{"formula": "KTl2CeBr6", "sg": "P21/c", "xc": "r2SCAN+U", "mean Bader charge (K) [e]": 0.85, "mean Bader charge (Tl) [e]": 0.72, "mean Bader charge (Ce) [e]": 2.00, "mean Bader charge (Br) [e]": -0.71}
{"formula": "KPbHgCl5", "sg": "C2/c", "xc": "r2SCAN+rVV10", "mean Bader charge (K) [e]": 0.88, "mean Bader charge (Pb) [e]": 1.34, "mean Bader charge (Hg) [e]": 0.90, "mean Bader charge (Cl) [e]": -0.62}
{"formula": "Zr3Te2S4", "sg": "P3m1", "xc": "r2SCAN+rVV10", "mean Bader charge (Zr) [e]": 2.03, "mean Bader charge (Te) [e]": -0.79, "mean Bader charge (S) [e]": -1.13}
{"formula": "InCrSnCl6", "sg": "P312", "xc": "r2SCAN+U+rVV10", "mean Bader charge (In) [e]": 0.87, "mean Bader charge (Cr) [e]": 1.65, "mean Bader charge (Sn) [e]": 1.36, "mean Bader charge (Cl) [e]": -0.65}
{"formula": "LaY2Ni4Al2", "sg": "C2/m", "xc": "DFT-r2SCAN", "mean Bader charge (La) [e]": 1.35, "mean Bader charge (Y) [e]": 1.52, "mean Bader charge (Ni) [e]": -1.54, "mean Bader charge (Al) [e]": 0.88}
{"formula": "La5Pt2N2", "sg": "Ima2", "xc": "r2SCAN+rVV10", "mean Bader charge (La) [e]": 1.51, "mean Bader charge (Pt) [e]": -1.99, "mean Bader charge (N) [e]": -1.79}
{"formula": "La2NiPt", "sg": "P21/m", "xc": "DFT-r2SCAN", "mean Bader charge (La) [e]": 1.34, "mean Bader charge (Ni) [e]": -1.01, "mean Bader charge (Pt) [e]": -1.67}
{"formula": "Pd7Cu2", "sg": "C2/m", "xc": "DFT-r2SCAN", "mean Bader charge (Pd) [e]": -0.08, "mean Bader charge (Cu) [e]": 0.28}
{"formula": "Cr5(PO4)4", "sg": "P-1", "xc": "r2SCAN+U", "mean Bader charge (Cr) [e]": 1.71, "mean Bader charge (P) [e]": 3.88, "mean Bader charge (O) [e]": -1.51}
{"formula": "Ca2MgAl2Si3O12", "sg": "P1", "xc": "DFT-r2SCAN", "mean Bader charge (Ca) [e]": 1.63, "mean Bader charge (Mg) [e]": 1.77, "mean Bader charge (Al) [e]": 2.58, "mean Bader charge (Si) [e]": 3.32, "mean Bader charge (O) [e]": -1.68}
{"formula": "AcMoO4Br", "sg": "C2/m", "xc": "DFT-r2SCAN", "mean Bader charge (Ac) [e]": 2.38, "mean Bader charge (Mo) [e]": 2.75, "mean Bader charge (O) [e]": -1.10, "mean Bader charge (Br) [e]": -0.74}
{"formula": "YZr3Al8", "sg": "P3m1", "xc": "DFT-r2SCAN", "mean Bader charge (Y) [e]": 1.37, "mean Bader charge (Zr) [e]": 0.97, "mean Bader charge (Al) [e]": -0.54}
{"formula": "C8H7ClO", "sg": "P212121", "xc": "r2SCAN+rVV10", "mean Bader charge (C) [e]": 0.11, "mean Bader charge (H) [e]": 0.08, "mean Bader charge (O) [e]": -1.20, "mean Bader charge (Cl) [e]": -0.24}
{"formula": "ScHfRuAl", "sg": "P4mm", "xc": "DFT-r2SCAN", "mean Bader charge (Sc) [e]": 1.46, "mean Bader charge (Hf) [e]": 1.25, "mean Bader charge (Ru) [e]": -1.80, "mean Bader charge (Al) [e]": -0.90}
{"formula": "SrLaPt10", "sg": "Pmmm", "xc": "DFT-r2SCAN", "mean Bader charge (Sr) [e]": 1.48, "mean Bader charge (La) [e]": 1.81, "mean Bader charge (Pt) [e]": -0.33}
{"formula": "Sc2S3", "sg": "Fddd", "xc": "DFT-r2SCAN", "mean Bader charge (Sc) [e]": 1.88, "mean Bader charge (S) [e]": -1.25}
{"formula": "Na3CoH6", "sg": "Pnma", "xc": "DFT-r2SCAN", "mean Bader charge (Na) [e]": 0.85, "mean Bader charge (Co) [e]": 0.41, "mean Bader charge (H) [e]": -0.49}
{"formula": "WCrFeAl", "sg": "F-43m", "xc": "DFT-r2SCAN", "mean Bader charge (W) [e]": -0.43, "mean Bader charge (Cr) [e]": -0.14, "mean Bader charge (Fe) [e]": -0.92, "mean Bader charge (Al) [e]": 1.49}
{"formula": "Ca11Si4O18S", "sg": "I4/mmm", "xc": "DFT-r2SCAN", "mean Bader charge (Ca) [e]": 1.60, "mean Bader charge (Si) [e]": 3.30, "mean Bader charge (O) [e]": -1.63, "mean Bader charge (S) [e]": -1.52}
{"formula": "C10H8Cl2HgN2S2", "sg": "C2/c", "xc": "r2SCAN+rVV10", "mean Bader charge (N) [e]": -1.32, "mean Bader charge (H) [e]": 0.10, "mean Bader charge (Hg) [e]": 0.89, "mean Bader charge (C) [e]": 0.18, "mean Bader charge (S) [e]": 0.12, "mean Bader charge (Cl) [e]": -0.56}
{"formula": "AuAsTe2", "sg": "P4/mmm", "xc": "r2SCAN+rVV10", "mean Bader charge (Au) [e]": -0.24, "mean Bader charge (As) [e]": -0.07, "mean Bader charge (Te) [e]": 0.16}
{"formula": "BaGaAlO4", "sg": "C2", "xc": "DFT-r2SCAN", "mean Bader charge (Ba) [e]": 1.64, "mean Bader charge (Ga) [e]": 1.91, "mean Bader charge (Al) [e]": 2.56, "mean Bader charge (O) [e]": -1.53}
{"formula": "NiRhO2", "sg": "R-3m", "xc": "r2SCAN+U", "mean Bader charge (Ni) [e]": 1.38, "mean Bader charge (Rh) [e]": 0.68, "mean Bader charge (O) [e]": -1.03}
{"formula": "Ra3OsO6", "sg": "I4/m", "xc": "DFT-r2SCAN", "mean Bader charge (Ra) [e]": 1.61, "mean Bader charge (Os) [e]": 2.56, "mean Bader charge (O) [e]": -1.23}
{"formula": "Zr4Cu3Zn", "sg": "P4/mmm", "xc": "DFT-r2SCAN", "mean Bader charge (Zr) [e]": 1.24, "mean Bader charge (Cu) [e]": -1.26, "mean Bader charge (Zn) [e]": -1.16}
{"formula": "Bi5O7(NO3)", "sg": "P21/c", "xc": "DFT-r2SCAN", "mean Bader charge (Bi) [e]": 1.92, "mean Bader charge (N) [e]": 0.88, "mean Bader charge (O) [e]": -1.05}
{"formula": "YFeGa3", "sg": "Pm-3m", "xc": "DFT-r2SCAN", "mean Bader charge (Y) [e]": 1.55, "mean Bader charge (Fe) [e]": -0.17, "mean Bader charge (Ga) [e]": -0.46}
{"formula": "MgAgAl4", "sg": "C2/m", "xc": "DFT-r2SCAN", "mean Bader charge (Mg) [e]": 1.55, "mean Bader charge (Ag) [e]": -1.10, "mean Bader charge (Al) [e]": -0.11}
{"formula": "CsThS3", "sg": "C2/m", "xc": "r2SCAN+rVV10", "mean Bader charge (Cs) [e]": 0.81, "mean Bader charge (Th) [e]": 2.38, "mean Bader charge (S) [e]": -1.06}
{"formula": "Y3SiSe2", "sg": "Immm", "xc": "DFT-r2SCAN", "mean Bader charge (Y) [e]": 1.74, "mean Bader charge (Si) [e]": -2.18, "mean Bader charge (Se) [e]": -1.53}
{"formula": "Zn2Ga8Al", "sg": "C2/m", "xc": "DFT-r2SCAN", "mean Bader charge (Zn) [e]": -0.13, "mean Bader charge (Ga) [e]": -0.12, "mean Bader charge (Al) [e]": 1.21}
{"formula": "C11H15N3OS", "sg": "P-1", "xc": "r2SCAN+rVV10", "mean Bader charge (C) [e]": 0.37, "mean Bader charge (H) [e]": 0.06, "mean Bader charge (O) [e]": -1.24, "mean Bader charge (N) [e]": -1.30, "mean Bader charge (S) [e]": 0.16}